Compound, Symmetry, Theory, Result
RuSeTe, P2/m, r²SCAN, ΔHf -0.38 eV/atom
TbAgIn intermetallic, P6_3/mmc, r²SCAN, volume 23.4 Å3/atom